First-principles data

PET-OMat-S (machine-learned potential) predicts that intermetallic FeRu3Zn12 [Amm2] has a transverse wave speed cT in a polycrystalline solid of 2.602 km s⁻¹ and an elastic Debye temperature θD of 360.5 K.
r2SCAN+SOC predicts that Nb incorporated on the Ta sublattice (site 2 of 3) in Li2Ta3N5 (lithium tantalum nitride) [C2/m] (16.7% Nb-doped) has a density of electronic states g(E) within roughly 0.4 eV on either side of the Fermi level of 0.149 states/eV per atom.
PBEsol+SOC predicts that the (100) surface plane of CsGaH4 (cesium gallium hydride) [Pnma] (4.9 Å thin film) (remark: doubtful: it includes the strain energy of another functional's geometry) has an E_surf of 0.11 J/m^2.
HSE06+D3 predicts that a sheet of In4Se3S [Pm] (1 layer) has a calculated minimum direct band gap of 2.487 eV.
HSE06 hybrid DFT predicts that a neutral As-on-Sb antisite in InAl4As4Sb [R3m] (40-atom cell, from the pure elements) (remark: doubtful: it includes the strain energy of another functional's geometry) has a formation energy E_f of -0.83 eV.
DFT (PBEsol) gives the (100) surface plane of CdHg2S3 (cadmium mercury sulfide) [I-4m2] (8.3 Å thin film) an E_surf of 0.29 J/m^2.
r2SCAN+rVV10 predicts that the (101) surface plane of intermetallic Zr2Co2Cu [P4/mbm] (12.2 Å thin film) has a calculated bandgap of 0.00 eV.
PBEsol+DMFT predicts that FeCo2Ga [Fm-3m] has a maximum PM-phase persistent d-shell moment of 2.579 μB and a max. instantaneous d moment of 2.785 μB.
r2SCAN meta-GGA gives BiCsSSe [R3m] a G_VRH of 20.72 GPa, a polycrystalline Young's modulus (Hill) of 52.44 GPa, a second-order elastic constant C11 of 65.55 GPa, a second-order elastic constant C12 of 18.61 GPa, a second-order elastic constant C13 of 24.92 GPa and a second-order elastic constant C33 of 68.47 GPa.
PET-OMat-S (machine-learned potential) predicts that the neutral H interstitial in TaNb7N5 (tantalum niobium nitride) [Amm2] (26-atom cell, chemical potentials of the pure elements) has a formation energy E_f of -0.43 eV.
HSE06 hybrid DFT gives the (110) surface plane of intermetallic Sc4RhPd3 [P4/mmm] (9.1 Å thin film) a vacuum work function of 3.67 eV.
PET-MAD-S 1.6 (machine-learned potential) gives the (001) surface plane of LaYGe3 (lanthanum yttrium germanide) [Cmcm] (8.0 Å thin film) an E_surf of 0.94 J/m^2.